DFT results

Formula & Space group & Case & Method & Remark & Result \\
\hline
amorphous SiO$_{2}$ with 4.1 OH/nm² & - & reaction O-H* + RuCp2 → O-Ru(C5H5)* + CpH (RuCp2 = bis(cyclopentadienyl)ruthenium) at a full inhibitor layer of (dimethylamino)trimethylsilane (bound by SiMe3(NMe2) + H* → SiC3H9* + C2H7N; 2.8 per nm²), less one molecule per cell,, cell footprint 1.45 nm², gas pressure set to 10 Pa & transition-state theory on HSE06-D3(BJ)//r2SCAN+rVV10 & not checked against measurements; one patch of a glass that a learned potential made; the slab has a lower form; with estimated vibrations & log10 of the net rate per site in s⁻¹, ignoring competing reactions (150 °C) -22.4; log10 of the net rate per site in s⁻¹, ignoring competing reactions (250 °C) -18.2; log10 of the net rate per site in s⁻¹, ignoring competing reactions (350 °C) -15.4 \\
CaAuBi & P6$_{3}$mc & r2SCAN lattice parameters and atomic positions & HSE06 & without dispersion, so weakly bound layers or chains may lie too far apart; its Fermi surface is small, so slight doping could change this greatly & ballistic conductance per area (across the (0001) plane) 0.0230 ×10¹⁵ S/m²; ballistic conductance per area (across the (10-10) plane) 0.0382 ×10¹⁵ S/m²; ballistic conductance per area (across the (11-20) plane) 0.0381 ×10¹⁵ S/m²; ballistic conductance per area (across the (10-11) plane) 0.0353 ×10¹⁵ S/m² \\
paired Al_Hf and V_O at the 180° DW on (100) in o-Hf$_{0.5}$Zr$_{0.5}$O$_{2}$ (Pca2_1) & - & with the tetragonal pattern reversed and the polar layers in register, cations ordered in planes that alternate along c, charge +1, defect at (0, 0, 0) and (0.25, -0.25, -0.25) of the non-polar parent's cell, 3-fold O site, one defect per 51 Å² of wall, wall moving with oxygen crossing the cation plane & r2SCAN+rVV10 & not checked against measurements & barrier for the same area of wall without the defect 0.112 eV \\
gaseous Mn(CO)3⁺ & - & quintet, cation of: tricarbonylmanganese & ωB97X-D3(BJ) & - & shortest Mn-C distance (center to ligand) 2.083 Å; longest Mn-C distance (center to ligand) 2.089 Å; smallest C-Mn-C angle 102 degrees; largest C-Mn-C angle 156 degrees \\
dissociative electron capture by gaseous Fe(CO)$_{3}$(NH$_{3}$) to form the Fe(CO)$_{2}$(NH$_{3}$)⁻ anion and neutral CO & - & - & ωB97M-V//ωB97X-D3(BJ) & not checked against measurements; a ground state's spin is unsure; spin-contaminated & thermochemical threshold energy at 0 K 1.16 eV \\
β-trisilicon tetranitride & - & B atom occupying a Si lattice site, charge 0, spin 1/2, about Cs symmetry, nucleus: Si with 4 N at 1.73 to 1.76 Å, 3.25 Å from the atom with the most spin, mean of 2 alike & r2SCAN on HSE06 geometries & the isotropic part lacks core polarization & isotropic ²⁹Si hyperfine coupling a 5.13 MHz; axial ²⁹Si hyperfine coupling b (A∥ = a + 2b) -0.50 MHz \\
anatase titanium(IV) oxide & I4$_{1}$/amd & Cu atom occupying a Ti lattice site, charge -2, spin 1/2, about C2v symmetry, nucleus: Ti with 6 O at 1.86 to 2.01 Å, 3.71 Å from the atom with the most spin, mean of 2 alike & HSE06 & hardly checked against measurements for such a metal & isotropic ⁴⁷Ti hyperfine coupling a -1.08 MHz; axial ⁴⁷Ti hyperfine coupling b (A∥ = a + 2b) -0.36 MHz \\
C & Fd-3m & interstitial Al, in the lowest form on its migration path & PBEsol & the same calculation in r2SCAN missed its lab check & lowest principal value of the elastic dipole (positive if it expands the crystal) (charge +1, Fermi level at the valence band top) 22.0 eV; middle principal value of the elastic dipole (positive if it expands the crystal) (charge +1, Fermi level at the valence band top) 27.7 eV; highest principal value of the elastic dipole (positive if it expands the crystal) (charge +1, Fermi level at the valence band top) 78.9 eV \\
Cl-containing Σ = 17 (530)[001] symmetrical tilt boundary in BCC Mo & - & 1.15 at/nm² of solute & PBEsol & the same calculation in r2SCAN missed its lab check & segregation energy from its most stable site in bulk Mo (negative if bound) (most stable site) -1.70 eV \\
Pt & Fm-3m & free-standing 1.13 nm thick (111) film, 5 atomic layers & PBEsol & not checked against measurements & excess energy over the bulk crystal (0 K) 0.309 eV/atom; excess energy per nominal surface area (0 K) 1.86 J/m² \\
freestanding HfO$_{2}$ membrane with (101) faces and 4 cation layers, derived from the tetragonal P42/nmc polymorph & - & hkl relative to a 3.6 Å × 3.6 Å × 5.2 Å cell, unpassivated & HSE06 on r2SCAN+rVV10 geometries & not checked against measurements; the k-mesh can miss a band edge & electron affinity (from the bulk band edge, mean of both faces) 2.11 eV \\
Ce-doped ZrO$_{2}$ in the polar Pca2₁ phase, 12.5% of cation sites, with the dopants aggregated on neighbouring sites & - & Pbcm-mediated uniform switching, O displaced through the metal planes, Zr$_{28}$Ce$_{4}$O$_{64}$ supercell, no external stress & r2SCAN+rVV10 & this method missed its lab check; real films switch at far lower fields & intrinsic coercive field from the path's steepest slope (forward) 13.1 MV/cm; intrinsic coercive field from the path's steepest slope (backward) 13.1 MV/cm \\